compound	system	functional	remark	result
rearranged fluorinated m-HfO₂(-111) with surface F, after 3.1 O/nm² are each replaced by 2 F	reaction O(surface) + F2(g) → 2 F(surface) + 1/2 O2(g), lateral cell area of 1.31 nm²	HSE06//r2SCAN+rVV10	not checked against measurements; a rebuilt layer, which a real surface needn't reach	mean reaction energy (from zero up to this coverage) -4.42 eV
half-OH, half-H terminated Si(100)-(2×1) surface (one of each per dimer, every OH on the same side of the row) with Cl in place of 3.4 OH per nm²	reaction OH(surface) + HCl(g) → Cl(surface) + H2O(g), lateral cell area of 1.18 nm²	HSE06//r2SCAN+rVV10	r2SCAN+rVV10 missed its lab check on metals	mean reaction energy (from zero up to this coverage) -0.18 eV; mean reaction energy (from 2.5 per nm² up to this coverage) -0.17 eV